Calculations on the (10-10) surface of Zr2VFe3 in P63/mmc (4.3 Å film) with PBEsol+DMFT yield a largest lasting moment of a d shell in the paramagnet of 1.761 μB, a largest instantaneous moment of a d shell of 2.340 μB and a mass enhancement of the quasiparticles of 2.634. Calculations on a (311) slab of PtAg3 in #221 (4.8 Å thick film) with HSE06 (remark: doubtful: it includes the strain energy of another functional's geometry) yield a surface energy of 1.10 J/m2.